Simulation summary

GGA-PBEsol gives silicon on the gallium site (site 2 of 3) in ordered Ga1.5Al0.5O3 in R3 (1 of 12 replaced) a cell length a of 4.947 Å, a cell parameter along the c axis of 13.39 Å, a mean distance between the dopant and its 6 nearest neighbours of 1.831 Å and a ΔV_atom/V_atom of 0.356 %.
r²SCAN predicts that titanium on the tin site in stannic sulfide in I41/amd (1 of 8 replaced) has a cell length a of 7.340 Å, a cell parameter along the c axis of 10.36 Å, a mean distance between the dopant and its 6 nearest neighbours of 2.475 Å and a ΔV_atom/V_atom of -1.701 %.
GGA-PBEsol predicts that silicon on the nitrogen site (site 3 of 3) in Sc5InN6 in P-3m1 (1 of 18 replaced) has a cell length a of 3.227 Å, a cell parameter along the c axis of 15.73 Å, a mean distance between the dopant and its 6 nearest neighbours of 2.482 Å and a ΔV_atom/V_atom of 3.530 %.
GGA-PBEsol predicts that Zr substituting for Sc in rock-salt ScP in Fm-3m (25% Zr) has a cell length a of 5.244 Å, a mean distance between the dopant and its 6 nearest neighbours of 2.622 Å and a ΔV_atom/V_atom of -0.559 %.
GGA-PBE predicts that antimony on the magnesium site (site 2 of 2) in ordered Mg0.6Zn0.4O in R-3m (1 of 12 replaced) has a cell length a of 3.089 Å, a cell parameter along the c axis of 37.62 Å, a mean distance between the dopant and its 6 nearest neighbours of 2.281 Å and a ΔV_atom/V_atom of 5.361 %.
GGA-PBE predicts that zinc on the copper site in TiCuAl in P3m1 (x_Zn = 25%) has a cell length a of 2.783 Å, a cell parameter along the c axis of 6.823 Å, a mean distance between the dopant and its 12 nearest neighbours of 2.772 Å and a ΔV_atom/V_atom of 1.703 %.
GGA-PBEsol predicts that Cd substituting for Ga in In2GaTe2Se in P3m1 (1 in 4) has a cell length a of 4.204 Å, a cell parameter along the c axis of 10.32 Å, a mean distance between the dopant and its 6 nearest neighbours of 2.932 Å and a ΔV_atom/V_atom of 0.522 %.
GGA-PBEsol gives BeTe in F-43m a cell length a of 5.612 Å, a crystal density of 5.134 g/cc, an avg. NN distance r_NN of 2.430 Å and an average distance d_avg from Te to the 4 nearest atoms of 2.430 Å. In experiments on BeTe (F-43m), a = 5.626 Å (sphalerite, 298 K) and the density is 5.09 g/cm³ (zincblende, calculated density).